{"compound": "cubic CoSi₂", "space_group": "Fm3̄m", "system": "Ir solute, chemical potentials bounded by the elemental phases or spontaneous vacancy formation, competing compounds not considered", "method": "r2SCAN meta-GGA", "remark": "this method missed its lab check; this route is in doubt", "activation energy for Co-vacancy-mediated diffusion at equilibrium under Co-rich conditions, referenced to the most stable site [eV]": 5.12, "equilibrium activation energy for diffusion by the Si vacancy mechanism, relative to its most stable site (Co-rich limit) [eV]": 4.50, "equilibrium activation energy for diffusion by the Co vacancy mechanism, relative to its most stable site (Si-rich limit) [eV]": 3.26, "activation energy for Si-vacancy-mediated diffusion at equilibrium under Si-rich conditions, referenced to the most stable site [eV]": 6.34}